a-SiO2 with a surface OH coverage of 4.1 per nm², reaction O-H* + Hf(OiPr)4 → O-Hf(OiPr)3* + iPrOH (Hf(OiPr)4 = tetraisopropoxohafnium) at a full inhibitor layer of (dimethylamino)trimethylsilane (bound by SiMe3(NMe2) + H* → SiC3H9* + C2H7N; 2.8 per nm²), less one molecule per cell,, 1.45 nm² supercell / r2SCAN+rVV10 (remark: not checked against measurements; from a constrained structure, not a true saddle; one patch of a glass that a learned potential made; the slab has a lower form) / transition-state energy (relative to the separated reactants): -0.74 eV / shift of the transition-state energy by the inhibitor (inhibited less uninhibited surface, each at its best site): 0.57 eV